formula, space group, system, functional, remark, result
germanium (Ge), "Fd-3m, No. 227", "in shear on (111) along [-1-12], other stresses relaxed", r²SCAN, -, initial shear modulus 46 GPa
wurtzite GaN with Mg on 8.33% of the cation sites and Hf on 8.33% of the cation sites, -, "(0001) film at -2% biaxial strain, one quasi-random Ga40Mg4Hf4N48 cell, single domain", r²SCAN, not checked against measurements, "piezoelectric tensor element e33 0.81 C m⁻²; piezoelectric tensor element e31 -0.62 C m⁻²; piezoelectric tensor element e15 -0.39 C m⁻²; substrate-clamped piezoelectric coefficient (e31,f) -0.88 C m⁻²"
Zn substituting for Al at the Σ5 (210)[001] symmetric tilt grain boundary in L12 Al3Sc, -, one solute atom per 1.12 nm², r²SCAN, not checked against measurements, impurity segregation energy at the most favourable site with respect to a substitutional lattice site in bulk Al3Sc (negative = exothermic) -0.31 eV
a regular Si-Si bond near the interface of SiO2 on Si(001) (model 3), -, "1.6 Å into the Si from interface 1, total charge 0, reaction: Si-Si + H2O → Si-OH + H-Si", r2SCAN+rVV10 + transition-state theory with a kT/h prefactor, one path at one site in one model; may include a change elsewhere in the stack; not checked against measurements, "log10 of the ZPE-corrected forward rate constant in s⁻¹ at 125 °C -22.4; log10 of the ZPE-corrected forward rate constant in s⁻¹ at 400 °C -7.7; log10 k_−1 (k_−1 in s⁻¹, reverse step, ZPE-corrected) at 125 °C -27.0; log10 k_−1 (k_−1 in s⁻¹, reverse step, ZPE-corrected) at 400 °C -10.5"
Be2Re, "P6_3/mmc, No. 194", -, PBEsol + Boltzmann transport, the same calculation in r2SCAN missed its lab check, "ρ_a(673 K), phonon-limited 42.1 micro-ohm cm; ρ_ph along the c axis at 673 K 28.7 micro-ohm cm; phonon-limited electrical resistivity at 673 K, averaged over directions 36.4 micro-ohm cm"
N_O in amorphous In-Ga-Zn-O (In:Ga:Zn = 5:1:6), -, "at an O site originally bonded to Zn at 1.91 Å, Zn at 1.93 Å, Zn at 1.94 Å, Zn at 1.98 Å", r²SCAN, "a learned potential made the glass; not checked against measurements, and a related check on crystals missed; a single hole may be bound too weakly; one site in one model; the holes would rather be in the valence band", U_eff 0.83 eV
clean Au(111), -, "ordered monolayer of the thiol C10H5F17S (R-SH → RS* + ½ H2, R = 1H,1H,2H,2H-perfluorodecyl)", BEEF-vdW on rev-vdW-DF2 geometries, this kind of calculation missed its lab check; without the metal adatoms that real thiolates bind; without the herringbone reconstruction, "most favourable monolayer density in terms of energy per molecule (of 2.29, 2.75 and 3.43) 3.43 molecules/nm²"
clean Ti-terminated TiN(111) surface with an adsorbed Ru_5 cluster, -, unreacted with the surface, RPBE, "the same calculation in r2SCAN+rVV10 missed its lab check; a much lower form may have been missed; a larger cell may hold a lower, longer shape; the slab's magnetism may be an artefact; the heaped form may be barely stable, or a saddle", energy of the heaped or upright form less the flat-lying form 4.90 eV
bare monoclinic HfO2(-111), -, "surface O atom (bonded to Hf, and to Cl of the adsorbate; 1.2 Å above the adsorbate-free surface's top heavy atom) beside reacted ClF3 (split into ClF (on O) and 2 × F (on Hf)), coverage 0.76 per nm²", r2SCAN ΔSCF on r2SCAN+rVV10 geometries, "its lab check passed, but had no case like this; other products may be lower; less sure, as electrons probably drifted into a level that the hole pulls down", "O 1s core ionization energy (relative to the vacuum level of the surface with no adsorbate, calibrated using one experimental peak) 538.84 eV; O 1s binding energy shift relative to the substrate peak 3.36 eV; final-state term of ΔE_B(O 1s) relative to the substrate peak 0.90 eV"
"a free-standing (110) film of 8 cation layers cut from cubic (fluorite, Fm-3m) CeO2", -, with 2 × (O replaced by NH) on each face per 42 Å² cell, r2SCAN+rVV10, not checked against measurements, "layer-averaged bond length for cation layer 1 (layer 1 outermost, both faces averaged) 2.303 Å; layer-averaged bond length for cation layer 2 (layer 1 outermost, both faces averaged) 2.368 Å; layer-averaged bond length for cation layer 3 (layer 1 outermost, both faces averaged) 2.350 Å; layer-averaged bond length for cation layer 4 (layer 1 outermost, both faces averaged) 2.350 Å"
the reaction Al(CH3CH(CH2)CH3)F* → Al(CH3CH(CH2)CH3)* + F* on Al-terminated Al3Ti(110), -, -, rev-vdW-DF2, this method puts whole depositions too far uphill, ΔE of reaction with adsorbates at infinite separation 0.44 eV
one Li atom on free-standing monolayer InSe with one Se vacancy in the upper face, -, where it lands from above, r2SCAN+rVV10, -, q_Bader(Li) 0.91 e; Hirshfeld moment on Li 0.00 μ_B; M_tot 1 μ_B; d_min(Li–Se) 2.53 Å
amorphous InGaZnO4 (cooled at 3 K/ps), -, "In atom (neighbours O at 2.10, 2.11, 2.19, 2.26, 2.32 and 2.51 Å; nearest metal Ga at 3.22 Å; 4.41 Å from the defect) at interstitial H (charge 0; as H on metal; nearest metals Zn at 1.7 Å, Zn at 1.8 Å, Ga at 2.9 Å, Zn at 3.4 Å and Zn at 3.5 Å)", HSE06 on r2SCAN geometries, a learned potential made the glass; this method's Ga and In couplings were 30 to 70% too small in two measured radicals; the isotropic part lacks core polarization; this form is never the stable one in HSE06, A_iso(¹¹⁵In) -87.8 MHz; weakest principal hyperfine coupling to the indium-115 nucleus -82.7 MHz; middle eigenvalue of the In-115 hyperfine matrix (ordered by magnitude) -89.8 MHz; A_max(¹¹⁵In) (hyperfine principal value of largest magnitude) -91.0 MHz
Si4O5N2 on (001)-oriented Si, -, "Si dangling bond (backed by three Si, a centre of the Pb family) near the interface, 0.9 Å into the Si from interface 1, total charge 0, reaction: Si• + H2 → Si-H + H", HISS, "one path at one site in one model; the released atom ends up bonded, not free; the same calculation in HSE06 missed its lab check", transition-state energy relative to the isolated neutral dangling bond and gas-phase H2 1.10 eV; energy change from the isolated neutral dangling bond and gaseous H2 to the final state 0.68 eV; reaction energy for infinitely separated reactants and products 1.30 eV
beta-Ga2O3, C2/m, "C on O's site next to interstitial H, in its lowest form at each charge", DD-r2SCAN, not checked against measurements, "ΔV_rel (q = -1, E_F = E_V) 8.2 Å^3; ΔV_rel (q = -1, E_F = E_C) 1.1 Å^3; biaxial strain coefficient of the formation energy ((001) plane, tensile strain positive) in charge state -1, Fermi energy at the valence-band maximum -132 meV/%; formation energy strain slope, uniaxial tension ∥ [100], q = -1, E_F − E_VBM = 0 -41 meV/%"
clean W(110), -, "tetrakis(dimethylamido)hafnium adsorbed on a full inhibitor layer of trimethoxy(propyl)silane (bound by Si(nPr)(OMe)3 → SiC5H13O2* + CH2O* + ½ H2; 2.0 per nm²), 1.48 nm² cell", transition-state theory on r2SCAN+rVV10, "not checked against measurements; the inhibitors move aside, over an unknown barrier; with estimated vibrations", Arrhenius activation energy for molecular desorption (250 °C) 0.78 eV; base-10 logarithm of the Arrhenius A factor for non-dissociative desorption in s⁻¹ at 250 °C 19.1; log10 k_des (k_des in s⁻¹) for desorption of the intact molecule at 150 °C 9.8; log10 k_des (k_des in s⁻¹) for desorption of the intact molecule at 250 °C 11.6; log10 k_des (k_des in s⁻¹) for desorption of the intact molecule at 350 °C 12.8
amorphous SiO2 with one OH group to six Si (modelled as Si36O75H6), -, "reaction Si-OH + H2 → Si-H + H2O of one molecule with one Si-OH bond, lowest found in a search over such bonds", r2SCAN+rVV10, this method missed its lab check on reaction energies; the glass is a bond-switching model, "E_products − E_reactants (free molecule and empty glass as reactants, byproduct removed to the gas phase) 1.03 eV"
gas-phase dissociative ionization e⁻ + Se(NEtMe)(OH) → Se(OH) + NEtMe⁺ (rearranged) + 2 e⁻, -, -, CCSD(T)//ωB97X-D3(BJ), not checked against measurements, thermochemical onset at 0 K 7.53 eV
amorphous Si3N4 surface with 4.3 NH2 nm⁻² and 4.3 NH nm⁻², -, "reaction [C4H10O3Si]H* + HfCp(NMe2)3 → [C4H10O3Si]Hf(C5H5)(NMe2)2* + HNMe2 (HfCp(NMe2)3 = (cyclopentadienyl)tris(dimethylamido)hafnium) at a full inhibitor layer of butyltrihydroxysilane (bound by Si(nBu)(OH)3 + NH2* → SiC4H11O3* + NH3; 3.4 per nm²), 1.16 nm² cell, gas at 10 Pa", transition-state theory on HSE06-D3(BJ)//r2SCAN+rVV10, not checked against measurements; an unconfirmed saddle; its edge-sharing tetrahedra may be unusually reactive; one patch of a glass that a learned potential made; the slab has a lower form; with estimated vibrations, activation energy for reaction out of the adsorbed state from the Arrhenius equation at 250 °C 0.81 eV; log10(k/s⁻¹) from the adsorbed state at 250 °C 1.2; log10(k_−1/s⁻¹) for the reverse step at 250 °C 9.8; log10 of the reaction probability per impingement at T = 250 °C -12.3
wet-etch reaction in which aqueous OH⁻ breaks the Si-Si bond of silicon modeled as a SiF3-SiH3 cluster, -, "3 further explicit waters, etchant at 1 mol/L, associative path", DLPNO-CCSD(T)/CBS//B3LYP-D4 plus ωB97M-V/SMD solvation, "this method missed its lab check; in ωB97M-V/SMD it lies below a neighboring minimum, so is no barrier from that side", Gibbs energy ΔG at 25 °C of transition state 2 (2 hydrogen transfers) referenced to infinitely separated reactants 26.5 kJ mol⁻¹
4H-carborundum, -, "Ge_C center, 4H polytype, hexagonal (h) C site, neutral, 1e20 defects/cm³", HSE06 (partly with r2SCAN force constants) + T-matrix and Boltzmann transport, the same calculation in r2SCAN missed its lab check, mean phonon-defect scattering rate τ⁻¹ at 2 THz from the mass perturbation V_M alone 0.38 ns⁻¹; mean phonon-defect scattering rate τ⁻¹ at 3 THz from the mass perturbation V_M alone 2.4 ns⁻¹; mean phonon-defect scattering rate τ⁻¹ at 4 THz from the mass perturbation V_M alone 11 ns⁻¹; mean phonon-defect scattering rate τ⁻¹ at 6 THz from the mass perturbation V_M alone 180 ns⁻¹; mean phonon-defect scattering rate τ⁻¹ at 8 THz from the mass perturbation V_M alone 110 ns⁻¹; mean phonon-defect scattering rate τ⁻¹ at 12 THz from the mass perturbation V_M alone 61 ns⁻¹
gas-phase ligand exchange Ru(EtCp)(dmpd) + Al(CH3)3 → Ru(dmpd)(CH3) + Al(EtCp)(CH3)2, -, "dmpd: 2,4-dimethylpentadienyl", transition-state theory with Eckart tunneling on ωB97M-V//ωB97X-D3(BJ), "not checked against measurements; in ωB97M-V at 300 °C it's limited by the products' separation, so only an upper bound", log10 of the fraction of collisions leading to reaction at 100 °C (high-pressure limit) -33.2; log10 of the fraction of collisions leading to reaction at 200 °C (high-pressure limit) -25.8; log10 of the fraction of collisions leading to reaction at 300 °C (high-pressure limit) -21.1; log10 of the fraction of collisions leading to reaction at 400 °C (high-pressure limit) -17.7
AlPt, "P2_13, No. 198", Pt on Al's site paired with one Al vacancy, PBEsol, the same calculation in r2SCAN missed its lab check on diffusion in compounds, "diffusion barrier 1.24 eV; activation enthalpy of diffusion, ΔH_f + ΔH_m, at stoichiometry and 300 °C 4.33 eV"
α-quartz silicon dioxide, -, "Os_Si center, net spin 3 μB at charge -1 and 2 μB at charge -2, in a metastable form at charge -1", DD-r2SCAN, -, transition level ε(-/2-) measured from the VBM 9.37 eV; transition level ε(-/2-) measured down from the CBM 1.21 eV